Simulation summary

Task: estimate the ωB97M-V//PBE0-D3(BJ) result for the gas-phase reaction BMe2(NHEt) → BMe2(NH2) + C2H4 (remark: not checked against measurements).
Answer: activation enthalpy at 298 K (one step) 349.8 kJ/mol, Gibbs energy of activation at 298 K and 1 bar (one step) 350 kJ/mol, Gibbs energy of activation at 500 K and 1 bar (one step) 350 kJ/mol and Gibbs energy of activation at 700 K and 1 bar (one step) 349 kJ/mol

Task: estimate the r2SCAN-D4//ωB97X-D3(BJ) result for the gas-phase reaction Ti(N(CH3)2)4 + Si(NH2)4 → Ti(NHSi(NH2)3)(N(CH3)2)3 + HN(CH3)2 (second reactant: a molecular model of an amino group; surface modeled: silicon nitride) (remark: not checked against measurements; another of the model's groups binds in the highest saddle, which may lie too low).
Answer: activation enthalpy at 298 K (from separated reactants, singlet path) 26.6 kJ/mol

Q: What does ωB97M(2)//PBE0-D3(BJ) give for the gas-phase reaction HfEtCl3 → HfHCl3 + C2H4 (remark: not checked against measurements; the saddle lies below the separated products)?
A: The activation enthalpy at 298 K (one step) is 130.0 kJ/mol.

Q: What does ωB97M-V//PBE0-D3(BJ) give for the gas-phase reaction ZnMe(NHtBu) → ZnMe(NH2) + Me2C=CH2 (remark: not checked against measurements)?
A: The activation enthalpy at 298 K (one step) is 268.9 kJ/mol, the Gibbs energy of activation at 298 K and 1 bar (one step) is 270 kJ/mol, the Gibbs energy of activation at 500 K and 1 bar (one step) is 270 kJ/mol and the Gibbs energy of activation at 700 K and 1 bar (one step) is 271 kJ/mol.

Q: What does PBE0-D3(BJ) give for the gas-phase reaction Si(NEt2)4 + H2O → Si(NEt2)3(OH) + HNEt2 (remark: not checked against measurements; the barrier from the reactants' complex may be much higher)?
A: The activation enthalpy at 298 K (one step, from separated reactants) is 111.2 kJ/mol and the activation entropy at 298 K and 1 bar (one step, from separated reactants) is -166 J/(mol K).

Q: What does CCSD(T)//PBE0-D3(BJ) give for the gas-phase reaction HfCp2Cl2 + HF → HfCp2FCl + HCl (remark: not checked against measurements; the barrier from the reactants' complex may be much higher)?
A: The activation enthalpy at 298 K (one step, from separated reactants) is 25.6 kJ/mol.

Task: estimate the ωB97M-V//ωB97X-D3(BJ) result for the gas-phase reaction HfCpCl3 + SiH(OSiH3)3 → HfHCl3 + Si(OSiH3)3(cyclo[CHCHCHCHCH]) (second reactant: a molecular model of a hydride; surface modeled: silica) (remark: not checked against measurements; the saddle lies below the separated products; another of the model's groups binds in the highest saddle, which may lie too low).
Answer: activation enthalpy at 298 K (from separated reactants, singlet path) 129.9 kJ/mol

Q: What does PBE0-D3(BJ) give for the gas-phase reaction Si(CH3)3(OC(CH3)(CHC(CH3)(O))) → Si(CH3)3(OH) + CH3C(O)CHCCH2 (remark: the same calculation in ωB97M-V missed its lab check on main-group barriers)?
A: The activation enthalpy at 298 K (one step) is 298.4 kJ/mol and the activation entropy at 298 K and 1 bar (one step) is -10 J/(mol K).